We ran PBEsol on HSE06 geometries on the point defect Rh_Si in beta-Si₃N₄ (charge 0, spin 1/2, about Cs symmetry, nucleus: Rh with 4 N at 1.84 to 2.00 Å, part of the defect and with the most spin) (remark: transition-metal guests' couplings missed their lab check; the orbital term is left out, and may be large) and found that its isotropic ¹⁰³Rh hyperfine coupling a is 17.9 MHz and its anisotropic ¹⁰³Rh hyperfine constant b (A∥ = a + 2b) is 14.1 MHz.